Computed values

formula & symmetry & case & functional & remark & result \\
\hline
the 180° domain wall on (21-30) in wurtzite Al0.250Ga0.750N & - & an IDB* with a kink every 2½ cells, whose step moves those kinks, one random arrangement of 216 sites & HSE06 on r²SCAN+rVV10 geometries & not checked against measurements & wall energy 354 mJ/m² \\
alpha-quartz silicon(IV) oxide & - & Si-site Mg (MgSi), charge -1, spin 1/2, about C1 symmetry, nucleus: O with 2 Si at 1.61 to 1.62 Å, 2.58 Å from the atom with the most spin & r²SCAN on HSE06 geometries & HSE06, which gave the structure, may spread the hole too far & e²qQ/h for ¹⁷O -5.00 MHz; spin density integrated over the atom's Voronoi cell 0.054 electrons \\
CCHCHO on the (111) surface of copper & - & - & optB88-vdW//rev-vdW-DF2 & the same calculation in rev-vdW-DF2 missed its lab check & formation energy w.r.t. CH4(g) + H2O(g) + H2(g) 4.98 eV \\
InGaZnO4 quenched into the amorphous state at 3 K ps⁻¹ & - & O atom (bonded to 2 In, 1 Ga and 1 Zn at 1.85 to 2.29 Å), pristine, quenched model 2 & r²SCAN with semicore states & such values missed their lab check; a learned potential made the glass & C_Q (e²qQ/h) of ¹⁷O 4.41 MHz \\
bare Mo(110) & - & C atom (bonded to H, N and C, and to Mo of the surface; one of 2 alike) of intact adsorbed 1,3-dimethylimidazol-2-ylidene, coverage 0.89 per nm² & PBEsol ΔSCF on r²SCAN+rVV10 geometries & not checked against measurements & core-level C 1s binding-energy shift (relative to C bonded to H, C and N in gaseous IMe, after adding the adsorbate-free surface's work function) -0.94 eV \\
CH3C(O)OOH + Si(OH)(NH2)(SiH3)2 → CH3COOH + Si(OH)(NH2)(SiH3)(OSiH3) (in water) & - & non-ionized species at 1 mol·L⁻¹ in pure water, solvent not modeled explicitly & LC-ωPBE-D3(BJ)/SMD//B3LYP-D4 & checked against only a few measurements & ΔG at 25 °C -531.9 kJ/mol \\
alpha-Al2O3 & R-3c & Na on Al's site, in its lowest form at each charge & HSEsol & the supercell may bias an open shell's anisotropy; not checked against measurements & dΔE_f/dε for (001) in-plane biaxial strain (positive in tension), q = -1, ε_F = 0 at the VBM -312 meV/%; strain derivative of the defect formation energy for uniaxial stress along [100] (tensile strain positive), charge state -1, E_F at the VBM, minimum over defect orientations -141 meV/%; strain coefficient of the formation energy (tension positive) for uniaxial loading along [100] with free lateral relaxation, most positive over orientations, charge -1, Fermi level at E_V -89 meV/% \\
wurtzite aluminium nitride & P63mc, #186 & Al-site In (InAl), charge-state-specific ground-state geometry & DD-r²SCAN & not checked against measurements & lowest eigenvalue of the elastic dipole tensor in charge state 0 (positive for lattice expansion) 11.9 eV; intermediate principal elastic dipole component, charge 0 (sign convention: positive = expansive) 11.9 eV; largest principal value of the elastic dipole tensor in charge state 0 (positive for lattice expansion) 12.1 eV \\
gas-phase reaction SiF3(OCH2CF3) → SiF3 + OCH2CF3 & - & - & ωB97M-V//PBE0-D3(BJ) & not checked against measurements & DH_298 (bond dissociation enthalpy) 522.7 kJ/mol; G(products) − G(reactants) at 298 K and 1 bar 468 kJ/mol; G(products) − G(reactants) at 500 K and 1 bar 428 kJ/mol; G(products) − G(reactants) at 700 K and 1 bar 388 kJ/mol \\
β-Si3N4(0001) slab terminated by 6.0 NH2 and 6.0 NH per square nanometer of surface & - & surface N atom (bonded to 2 Si, and to Al of the adsorbate; 1.5 Å below the adsorbate-free surface's top heavy atom) beside the adsorbed product of the step N-H* + AlMe2Cl → N-AlMeCl* + CH4, surface coverage 0.67 nm⁻² & PBEsol ΔSCF on r²SCAN+rVV10 geometries & its lab check passed, but had no case like this; the product may have lower forms & BE(N 1s) relative to E_vac of the surface prior to adsorption (single-line experimental calibration) 400.12 eV; XPS chemical shift of N 1s from the substrate component -0.43 eV \\
O-doped (11-24)[1-100] symmetric tilt grain boundary in hcp Ru & - & interstitial solute, 1.55×10¹⁴ atoms/cm² & r2SCAN & - & closest O-Ru approach 1.95 angstrom; oxygen solute charge by Bader partitioning -0.99 e; normal expansion relative to the clean grain boundary 0.08 angstrom \\
hydroxylated monoclinic HfO2(-111) surface (2.3 terminal OH/nm², 2.3 bridging OH/nm²) & - & surface Hf atom (bonded to 6 O, and to O of the adsorbate; 1.6 Å below the adsorbate-free surface's top heavy atom; one of 2 alike) beside the adsorbed product of the step O-H* + Hf(OiPr)4 → O-Hf(OiPr)3* + iPrOH, surface coverage 0.76 nm⁻² & HSE06 ΔSCF on r²SCAN+rVV10 geometries & its lab check passed, but had no case like this; the product may have lower forms; less sure for a transition metal in a compound & XPS chemical shift of Hf 4f7/2 from the substrate component 0.17 eV \\
extra Al atom in fluorosilicate glass (SiOF) with 7% F & - & charge state +2, averaged over the lowest-energy site in each cell & r2SCAN & this method missed its lab check; the glass is a bond-switching model & distance from Al to its nearest neighbor 1.94 angstrom \\
threefold-coordinated Si atom with one dangling bond and three O neighbours, near the interface between SiO2 and Si0.75Ge0.25(001) strained to the Si lattice & - & 3.6 Å into the amorphous SiO2 from interface 2, total charge 0, reaction: Si-H → bare Si + H on a nearby anion & HSE06 + transition-state theory with a kT/h prefactor & one path at one site in one model; this method missed its lab check & log10 of the zero-point-energy-corrected forward reaction frequency in Hz (s⁻¹) at 125 °C -33.5; log10 of the zero-point-energy-corrected forward reaction frequency in Hz (s⁻¹) at 400 °C -14.3; log10 of the ZPE-corrected reverse rate constant in s⁻¹ at 125 °C -1.6; log10 of the ZPE-corrected reverse rate constant in s⁻¹ at 400 °C 4.6 \\
tetragonal ZrO2 in P42/nmc with Si on 12.5% of cation sites, dopants filling adjacent cation planes in sequence, normal to b of the polar phase & - & Zr28Si4O64 cell at its equilibrium lattice parameters & r²SCAN+rVV10 & not checked against measurements & one third of the trace of the optical dielectric tensor 4.93 \\
Ta(NH3)Cl3* dissociation into TaCl3* + NH3* on the nitrogen-terminated (10-11) surface of ε-TaN & - & - & RPBE//rev-vdW-DF2 & - & forward barrier E_a,fwd, referenced to the adsorbed reactant 0.85 eV \\